First-principles data

Pd3Ag4 (Immm) was studied in DFT-r2SCAN, where its average Bader volume of Pd equals 16.6 Å³ and its average Bader volume of Ag equals 15.8 Å³.